Calculated properties

At the r²SCAN on r²SCAN+rVV10 geometries level, a Si atom (in C2H6Si; bonded to 2 C, and to O of the surface) of the adsorbed product of the step O-SiMe2(NMe2)* + H → O-SiMe2* + HNMe2 (earlier: SiMe2(NMe2)2 binds at O-H and loses NMe2 as HNMe2) on α-cristobalite SiO2(101) slab with single (Q3) silanols at a coverage of 4.9 nm⁻² (surface coverage 0.61 nm⁻²) (remark: the product may have lower forms) shows a Bader charge of Si (ground state) of 2.23 e, a Bader charge of Si (with the core hole, counting its charge) of 1.82 e, a local spin moment of Si (ground state) of 0.25 μB, a local spin moment of Si (with the core hole) of 0.35 μB and an adsorbate's gain of Bader electrons with the core hole (which overstates the charge transfer) of 0.33. According to B3LYP-D4/C-PCM with 12 explicit outer waters, the aqueous species Mg(NH2OH)(H2O)5²⁺ (octahedral, singlet, ligand bound by 1 O on N, protonated at amine N; ligand, in any protonation state: hydroxylamine) has a mean bond length from Mg to the ligand's O on N of 2.095 Å, a mean bond length from Mg to water of 2.102 Å, a number of hydrogen bonds donated to the outer waters of 11 and a number of hydrogen bonds accepted from the outer waters of 4.